Simulation summary

[HSE] wurtzite Zn0.67Mg0.33O with Sr on 4.17% of the cation sites, stress-free, one quasi-random Zn30Mg16Sr2O48 cell, single domain (remark: the same calculation in r2SCAN+rVV10 missed its lab check): piezoelectric constant d33 = 14.4 pm/V, piezoelectric constant d31 = -6.4 pm/V, piezoelectric constant d15 = -9.4 pm/V, piezoelectric constant d33,f of a clamped film (along c) = 7.51 pm/V
[r2SCAN+rVV10] Si(111):H with one H on every top-layer Si atom, plus 6.9 adsorbed H per nm², surface area of 1.15 nm² per cell (remark: a rebuilt layer, which a real surface needn't reach; this method missed its lab check on level shifts): shift of the vacuum level from the unmodified surface (against the potential deep in the slab) = 0.10 eV
[r2SCAN+rVV10] amorphous Al₂O₃ surface bearing 7.2 OH groups per nm², reaction O-H* + Zr(NMe2)4 → O-Zr(NMe2)3* + HNMe2 (Zr(NMe2)4 = tetrakis(dimethylamido)zirconium), A = 1.11 nm² per cell (remark: one patch of a glass that a learned potential made; the slab has a lower form): length of the new Zr-O bond in the product = 2.47 Å
[HSE06 on r2SCAN+rVV10 geometries] La substituting for Hf at the 180° domain wall on (010) in ferroelectric orthorhombic (Pca2_1) HfO₂, wall without tetragonal-mode reversal or polar-layer shift, moving with O kept inside its cation tetrahedron, one q = -1 defect per 106 Å² of wall, located at (0, 0, 0) in the non-polar parent cell (remark: not checked against measurements; uncorrected for its images' field, which can attract the wall): barrier for the wall to step through the defect (easier direction) = 0.150 eV, barrier for the wall to step through the defect (harder direction) = 0.523 eV, highest overall climb for the wall to pass the defect (easier direction) = 0.704 eV, highest overall climb for the wall to pass the defect (harder direction) = 0.839 eV